DFT results

formula	method	result
orthorhombic iron diphosphide (101) grown on cubic zinc gallate (100)	r²SCAN+rVV10 with HSE06 band edges	valence-band edge of the film above that of the substrate 2.64 eV; conduction-band edge of the film above that of the substrate -0.17 eV
ZrGa on 3C-SiC(001)	r²SCAN	interfacial energy per unit area (γ_int) 2.17 J m⁻²